Simulation summary

1. ordered SnS1.25Se0.75 (Cm): LDA E_f -0.42 eV per atom
2. Ge2SiN4 (I-42d), +1.5% uniaxial strain along [100]: MACE-MPA-0+D3(BJ) (machine-learned potential) volume per atom 10.9 A^3/atom
3. wurtzite cadmium selenide (P63mc): LAK energy difference ΔE with respect to the zincblende phase 0.55 meV atom⁻¹
4. GaAlBN3 (P3m1): PET-OMat-S (machine-learned potential) softest optical mode frequency at q = 0 (negative if unstable) 88.54 cm⁻¹